## 3C-SiC(110) with a Ti2Ga3 overlayer
DFT (r2SCAN) results
interface energy: 2.28 J m⁻²